Calculations on the Cl-transfer step from adsorbed MoOCl3 to the Mo(110) surface, MoOCl3* → MoOCl2* + Cl* with rev-vdW-DF2 (remark: this method missed its lab check; it probably has a faster way to split) yield an activation energy (E_a) relative to the adsorbed reactant state of 0.20 eV and a transition-state energy referenced to the vapor-phase reactant of -5.16 eV.

Calculations on the reaction Rh(acac)3* → Rh(CH3C(O)CHC(CH2)O)(acac)2* + H* on Rh(111) precovered with 5.1 O per nm² (1.57 nm² cell, acac: acetylacetonate) with RPBE//rev-vdW-DF2 (remark: the reactant is unbound in this method, so this means little) yield an activation energy (E_a) relative to the adsorbed reactant state of 0.47 eV.

Calculations on HF* → F* + H* on Si-terminated NiSi2(111) with RPBE//rev-vdW-DF2 yield an activation energy (E_a) relative to the adsorbed reactant state of 0.65 eV and a transition-state energy referenced to the vapor-phase reactant of 0.59 eV.

Calculations on the reaction Ti(N(CH3)2)2(NH)Cl* → Ti(N(CH3)2)2(NH)* + Cl* on N/Ti-terminated TiN(100) with optB88-vdW//rev-vdW-DF2 (remark: the same calculation in rev-vdW-DF2 missed its lab check) yield an activation energy (E_a) relative to the adsorbed reactant state of 1.08 eV.

With RPBE//rev-vdW-DF2, we obtain for BBB(ads) → B2(ads) + B(ads) on Al-terminated θ-phase CuAl2(001) (remark: the saddle has no imaginary mode on a rigid slab) an activation energy (E_a) relative to the adsorbed reactant state of 0.64 eV.

Calculations on the reaction Ni(CH2CHCH2)(Cp)* → Ni(CH2CHCH)(Cp)* + H* on Al/Ni-terminated NiAl(110) precovered with 2.1 CH2CHCH2 per nm² (0.94 nm² cell) with optB88-vdW//rev-vdW-DF2 (remark: the same calculation in rev-vdW-DF2 missed its lab check on clean surfaces' barriers) yield an activation energy (E_a) relative to the adsorbed reactant state of 1.45 eV, a transition-state energy referenced to the vapor-phase reactant of 0.56 eV and a transition-state energy relative to that on the clean surface, both referenced to the gas phase of 0.19 eV.

Calculations on the surface reaction CH2C(N)NH2_ads → CH2C(N)NH_ads + H_ads on NiSi(111), Ni/Si termination with RPBE//rev-vdW-DF2 (remark: the surface itself rearranges) yield an activation energy (E_a) relative to the adsorbed reactant state of 1.28 eV.

With optB88-vdW//rev-vdW-DF2, we obtain for the surface reaction HCN_ads → CH_ads + N_ads on RhAl(110), Al/Rh termination (remark: the same calculation in rev-vdW-DF2 missed its lab check) an activation energy (E_a) relative to the adsorbed reactant state of 1.71 eV and a transition-state energy referenced to the vapor-phase reactant of 0.51 eV.